Computed values

NiCo2Ru2Si10 [Cm], (001) biaxial strain, ε = +3%; AM05; density of states within about 0.4 eV of the Fermi energy: 0.374 states/eV per atom
Ru5Si3 [Pbam], under uniaxial strain of -2.4% in the [001] direction; GGA-PBE; density of states within about 0.4 eV of the Fermi energy: 0.696 states/eV per atom
spinel tricobalt tetrasulfide; LDA; density of states within about 0.4 eV of the Fermi energy: 0.601 states/eV per atom
Sn3Cu5Pd4 [P3m1], with the lattice vectors of Ni4Cu5Sn3; GGA-PBEsol; density of states within about 0.4 eV of the Fermi energy: 0.306 states/eV per atom